According to harmonic transition-state theory on RPBE//rev-vdW-DF2, the bond scission of adsorbed CHCHC that gives CHC* and CH* on the Si-terminated (10-12) surface of TaSi2 (remark: the surface itself rearranges; a much lower path may exist) has a log10(k_f/s⁻¹) at 200 °C of -5.3, a log10(k_f/s⁻¹) at 300 °C of -2.1 and a log10(k_f/s⁻¹) at 400 °C of 0.2. According to optB86b-vdW on r2SCAN geometries, Ta on Al's site in NiAl (Pm-3m) (remark: not checked against measurements) has an E_sol(Ta), μ_Ta = E_bulk(Ta), μ_Al = E_bulk(Al) of 1.30 eV. According to r2SCAN+rVV10, an isolated N adatom on the bare ZrN(100) surface (remark: the program warned about an electronic state) has a d_min(adatom–N) at the saddle point of the lowest-energy hopping path of 1.90 Å, a transition-state height above the clean surface's topmost atom, for the lowest-barrier hop of 1.31 Å, a Bader partial charge at the lowest-barrier hop's transition state of -1.13 e and a Hirshfeld spin moment (absolute value) of the diffusing adatom at the top of the lowest hopping barrier of 0.00 μ_B. At the PBEsol + harmonic transition-state theory on rescaled r2SCAN geometries and vibrations level, interstitial carbon diffusion in Ni2Al3 (P-3m1, No. 164) (fast-diffusion direction, parallel to the (001) plane) (remark: not checked against measurements) shows a common logarithm of the diffusion constant in m² s⁻¹ at 100 °C of -12.1, a common logarithm of the diffusion constant in m² s⁻¹ at 400 °C of -9.6, a common logarithm of the diffusion constant in m² s⁻¹ at 800 °C of -8.4, a diffusion E_a (local Arrhenius slope, 400 °C) of 0.42 eV and a base-10 logarithm of the Arrhenius prefactor for diffusion in m²/s at 400 °C of -6.4. According to r2SCAN-D4//ωB97X-D3(BJ), the gas-phase dissociative ionization e⁻ + PhNHMe → C7H8N (SMILES C[N]c1ccccc1) + H⁺ + 2 e⁻ (parent molecule: N-methylaniline) has a thermodynamic threshold energy at 0 K of 17.17 eV. At the ωB97X-D3(BJ) level, gaseous SiCl3(NEtMe)⁺ (doublet, cation of: trichloro(ethylmethylamino)silane) shows a Si–Cl interatomic distance (central atom to ligand) of 1.994 Å, a d(Si–N) of 1.828 Å, a smallest ∠(Cl–Si–Cl) of 113 degrees, a widest Cl–Si–Cl angle of 114 degrees, a smallest angle subtended at silicon by its chlorine and nitrogen neighbours of 103 degrees and a maximum Cl–Si–N valence angle of 107 degrees. According to PBEsol ΔSCF on r2SCAN+rVV10 geometries, a surface Ru atom (bonded to 9 Ru, and to C and Ru of the adsorbate; 0.1 Å below the adsorbate-free surface's top heavy atom) beside reacted tricarbonyl(2,3-dimethylbutadiene)ruthenium (split into C8H10O2Ru (on Ru) and CO (on Ru)) on bare (0001)-oriented ruthenium surface (adsorbed at a surface density of 0.99 × 10¹⁴ per cm²) (remark: its lab check passed, but had no case like this; other products may be lower) has a binding energy of the Ru 3d5/2 photoemission line (zero at the Fermi level, calibrated using one measured line) of 279.72 eV and a Ru 3d5/2 CLS relative to the substrate component of -0.28 eV. At the RPBE//rev-vdW-DF2 level, ZrCpCl2 adsorbed on Si-terminated ZrSi2(021) (axes c < a < b) (remark: the same calculation in rev-vdW-DF2 missed its lab check) shows an E_f (vs. Zr(s), CH4(g), HCl(g), H2(g)) of 1.74 eV. According to B2GP-PLYP-D3(BJ)//ωB97X-D3(BJ), gaseous MoO2Me⁻ (triplet, anion of: methyldioxomolybdenum) (remark: the singlet is spin-contaminated, so the true gap may differ much; a ground state's spin is unsure) has a S–T gap E_singlet − E_triplet (without ZPVE) of 0.13 eV. According to transition-state theory on rev-vdW-DF2//r2SCAN+rVV10, the reaction O-H* + CoCp2 → O-Co(C5H5)* + CpH (CoCp2 = bis(cyclopentadienyl)cobalt) on SiOCH model surface of methylated a-SiO2 (2.8 Si-CH3/nm², 1.4 OH/nm²) (in-plane cell area 1.45 nm², pressure of the gas 10 Pa) (remark: this method missed its lab check on sticking probabilities; a spin crossing wasn't calculated; one patch of a glass that a learned potential made; the slab may have a lower form) has an Arrhenius activation energy of the surface reaction starting from the adsorbed state at 250 °C of 1.14 eV, a log k (base 10, k in s⁻¹) for the surface reaction from the adsorbed state at 250 °C of 2.0, a log10 of the back-reaction rate constant in s⁻¹ at 250 °C of 6.8 and a log10 of the reactive sticking probability at 250 °C of -12.3. At the HSE level, interstitial Ni in zinc-blende GaAs (F-43m) (with the pure elements as reservoirs) (remark: a lower state may be missing; a hybrid suits this metal reservoir poorly; not checked against measurements) shows a defect formation energy with E_F halfway between the VBM and CBM of 1.39 eV, a defect charge state q (E_F at midgap) of 0.00 e, an E_f(q = +1, E_F = E_VBM) of 0.77 eV and an E_f(q = 0, E_F = E_VBM) of 1.39 eV. At the transition-state theory on rev-vdW-DF2//r2SCAN+rVV10 level, the reaction O-H* + Ru(EtCp)2 → O-Ru(EtCp)* + EtCpH (Ru(EtCp)2 = bis(ethylcyclopentadienyl)ruthenium) at a full inhibitor layer of acetic acid (bound by AcOH + OH* → C2H3O2* + H2O; 4.1 per nm²), less one molecule per cell, on a-TiO2 with a surface OH coverage of 4.1 per nm² (in-plane cell area 1.46 nm², pressure of the gas 10 Pa) (remark: not checked against measurements; an unconfirmed saddle; one patch of a glass that a learned potential made; with estimated vibrations) shows an Arrhenius activation energy of the surface reaction starting from the adsorbed state at 250 °C of 2.07 eV, a log k (base 10, k in s⁻¹) for the surface reaction from the adsorbed state at 250 °C of -7.2, a log10 of the back-reaction rate constant in s⁻¹ at 250 °C of 1.0 and a log10 of the reactive sticking probability at 250 °C of -17.2.